DFT results

When K2TeOF4 in Cmcm is calculated with GW (G0W0@r2SCAN), the calculated E$_{g}$ is 8.41 eV.

When orthorhombic AgYO in No. 64 is calculated with HSE06, the calculated E$_{g}$ is 0.00 eV.